{"compound": "a-InGaO (In:Ga = 1:2)", "system": "Ga atom (with a share of the trapped electrons; neighbours O at 1.86, 1.93 and 2.12 Å; nearest metal In at 2.74 Å; 1.73 Å from the defect) at an O vacancy holding one H (charge -1; as H on metal; the missing O was bonded to 1 In and 2 Ga; nearest metals Ga at 1.7 Å, Ga at 1.9 Å, In at 2.2 Å, In at 3.2 Å and Ga at 3.5 Å)", "method": "LAK ΔSCF on r²SCAN geometries", "remark": "not checked against measurements; a learned potential made the glass; the structure isn't a minimum in HSE06; metals trap two of the electrons, and in HSE06 such forms are almost never as stable as charge +1; without the cell's charged background, about 0.2 eV higher per unit of positive charge", "XPS chemical shift ΔEb of the Ga 2p level relative to its mean in the defect-free film [eV]": -0.27}